crystal, system, functional, remark, "Fermi level, counted upwards from the conduction band minimum, at which the ion takes two electrons and parts into a neutral O vacancy and a distant ion (charge +1) [eV]"
"fluorine incorporated in place of oxygen in an amorphous oxide of In, Ga and Zn in the atomic ratio 1:4:1", mean over sites, DD-PBE0, "a learned potential made the glass; not checked against measurements; some of the neutral vacancies are shallow in r2SCAN, and may ionise in a larger cell", -0.16
substitutional chlorine impurity (Cl_O) in amorphous Ga2O3, "at an O site originally bonded to Ga at 1.86 Å, Ga at 1.94 Å, Ga at 2.05 Å, Ga at 2.08 Å", DFT-r2SCAN, a learned potential made the glass; not checked against measurements; one site in one model; includes a lasting rearrangement of the glass; a lower form of another sort isn't counted, -0.20